Simulation summary

chlorinated α-Al2O3(0001) (5.1 nm⁻² terminal Cl, 5.1 nm⁻² bridging OH), reaction O-H* + InMe3 → O-InMe2* + CH4 (first ligand exchange), cell area 1.37 nm²; r2SCAN+rVV10; length of the new In-O bond in the product 2.54 Å
bare ruthenium (0001) substrate, band of the W-C stretch of C bonded to O and W (2 modes per cell) at the reacting site before the step W(CO)5* → W(CO)4* + CO* (earlier: W(CO)6 dissociates at its bond to CO), 1.0 nm² surface cell; r2SCAN+rVV10 (remark: such values missed their lab check in r2SCAN+rVV10); harmonic wavenumber (intensity-weighted mean) 402 cm-1
the reaction MoO2Cl2* + Al* → MoO2Cl* + AlCl* on Mo(110) precovered with 14.3 Al per nm², 1.12 nm² cell; rev-vdW-DF2 (remark: this method missed its lab check on clean surfaces' barriers; it may split as it lands; the barrier may be too low, as DFT didn't follow the whole path); activation barrier from the separately adsorbed reactants 0.52 eV
alpha-quartz SiO2 (P3221), Ge on Si's site next to Hf on Si's site, charge -1, spin 1/2, about C1 symmetry, nucleus: O with 1 Ge at 1.79 Å and 1 Hf at 1.92 Å, 1.79 Å from the atom with the most spin; HSE06 (remark: a lower, rearranged state exists); net p spin on the atom (in its PAW sphere) 0.019 electrons
Ga-Zn-O in the amorphous phase (Ga:Zn at. ratio 5:1), Ga atom (bonded to 5 O; to 4 O without the defect; 3.07 Å from the defect) at interstitial H (charge +1; as a hydroxyl; nearest metals Ga at 2.3 Å, Ga at 2.4 Å, Ga at 2.7 Å, Ga at 2.9 Å and Ga at 3.0 Å); LAK on r2SCAN geometries (remark: such values missed their lab check; a learned potential made the glass); quadrupole coupling C_Q of ⁷¹Ga -25.3 MHz
monoclinic HfO2, Si–Nb defect pair (Si_Hf–Nb_Hf), net charge +1 e; r²SCAN; Bader charge of O (one atom 1.5 Å from the defect's centre) -1.23 e; Bader charge of O (one atom 1.6 Å from the defect's centre) -1.26 e; Bader charge of O (one atom 2.0 Å from the defect's centre) -1.49 e; Bader charge of O (mean over 2 atoms 2.4 Å from the defect's centre) -1.48 e; Bader charge of O (one atom 2.7 Å from the defect's centre) -1.31 e; Bader charge of O (one atom 2.8 Å from the defect's centre) -1.32 e
Mn_6 on Si(111):CH3, one CH3 per outermost Si atom, lowest-energy non-flat-lying structure; r2SCAN+rVV10 (remark: may include a change of the surface itself; its magnetic state differs between methods); shortest Mn-Mn distance within the cluster 2.55 Å; shortest distance to a surface H atom 2.30 Å; net Bader charge on the cluster 0.11 e; net Hirshfeld spin moment on the cluster 12.0 μB; adhesion energy against the free cluster frozen in this shape (positive if bound) 0.77 eV
wurtzite AlN, Li atom occupying an Al lattice site (Li_Al), charge +1, spin 3/2, about C3v symmetry, nucleus: N with 3 Al at 1.89 to 1.92 Å and 1 Li at 2.09 Å, with the most spin, mean of 3 alike; r2SCAN on HSE06 geometries; quadrupole coupling eQVzz/h of ¹⁴N 4.90 MHz; net spin on the atom (in its Voronoi cell) 0.666 electrons
HCHO on Ir(111) in the presence of preadsorbed EtCp (1.9 ligands/nm²), supercell area of 1.61 nm²; rev-vdW-DF2 (remark: this method missed its lab check on clean surfaces; an adsorbed state may be short-lived; the clean surface's cell may differ in width); change in adsorption energy from the clean surface (positive if weaker) 0.07 eV
encounter complex of RhCl(PF3) and CH3OH en route to the oxidative-addition product RhH(CH3O)Cl(PF3) in the gas phase, total spin 1; ωB97M-V//ωB97X-D3(BJ) (remark: not checked against measurements); enthalpy at 298 K relative to the separated reactants -68.8 kJ/mol
(-111) crystal plane of beta-phase ZrF4, as a surface, reaction Zr(OCH3)3* + F* → Zr vacancy + ZrF(OCH3)3(g) at a top Zr atom (originally bonded to 6 F), 1.80 nm² supercell; HSE06-D3(BJ)//r2SCAN+rVV10 (remark: not checked against measurements; a state may be metastable); desorption energy of the etch product 2.88 eV
vacant Si site near the interface between a SiO2 overlayer and Si0.75Ge0.25(110) constrained to the in-plane lattice of Si, d_int = 2.9 Å (in Si0.75Ge0.25, from interface #1); TASK (remark: one site in one model; shallow levels aren't counted; includes a wider rearrangement of the stack; its rebonding leaves an atom further out short of a bond); stable charge with the Fermi level at the VBM of Si0.75Ge0.25 0.00 e; stable charge with the Fermi level at the CBM of Si0.75Ge0.25 -2 e